DFT results

r2SCAN+rVV10//rev-vdW-DF2 run on CH3NH on the (0001) surface of cobalt (remark: the same calculation in rev-vdW-DF2 missed its lab check) finished: formation energy w.r.t. CH4(g) + NH3(g) + H2(g) = 0.48 eV
DD-PBE0 run on F on O's site in amorphous InGaZnO4 of low density (4.75 g/cm³), at an O site originally bonded to Ga at 1.84 Å, Ga at 2.02 Å, In at 2.25 Å, Zn at 2.35 Å, Fermi level at the conduction band minimum, against ½F2 and ½O2 (remark: a learned potential made the glass; not checked against measurements; one site in one model; includes a lasting rearrangement of the glass) finished: formation energy in charge state -1 = -0.24 eV
rev-vdW-DF2 run on Al(N(CH3)3) adsorbed on Al-terminated Al3Ti(110) (remark: this method missed its lab check) finished: ΔE_form (ref. Al(s), CH4(g), NH3(g), H2(g)) = 1.77 eV
rev-vdW-DF2 run on SiI2CH3 on the (111) surface of copper (remark: this method missed its lab check; some starts fell apart, so it may be short-lived) finished: formation energy w.r.t. CH4(g) + SiH4(g) + HI(g) + H2(g) = -1.64 eV
r2SCAN+rVV10//rev-vdW-DF2 run on cyclo[CH(Si)CHCHCHCH] adsorbed on Si-terminated PtSi(011) (axes b < a < c) (remark: the same calculation in rev-vdW-DF2 missed its lab check) finished: formation energy w.r.t. SiH4(g) + CH4(g) + H2(g) = 5.14 eV
r2SCAN+rVV10//rev-vdW-DF2 run on Rh(CH2CHCHCH2)Cp adsorbed on Rh(111) (remark: the same calculation in rev-vdW-DF2 missed its lab check; some starts fell apart, so it may be short-lived; the slab's lower magnetic state isn't used) finished: formation energy (against Rh(CH2CHCHCH2)Cp(g)) = -3.29 eV, formation energy, ΔE_form, using solid Rh, CH4 gas and H2 gas as references = 8.83 eV
DD-PBE0 run on self-trapped holes (a peroxide at charge +2) in amorphous In-Ga oxide (In:Ga = 1:1), on atoms within a few Å of an O site at the top of the valence band, originally bonded to In at 2.04 Å, In at 2.10 Å, In at 2.11 Å, Fermi level at the conduction band minimum, against the perfect film (remark: a learned potential made the glass; not checked against measurements, and a related check on crystals missed; one site in one model) finished: formation energy in charge state +2 = 4.03 eV
r2SCAN+rVV10//rev-vdW-DF2 run on MoF2 adsorbed on Si-terminated Mo3Si(110) (remark: the same calculation in rev-vdW-DF2 missed its lab check) finished: formation energy, ΔE_form, using solid Mo, HF gas and H2 gas as references = -1.21 eV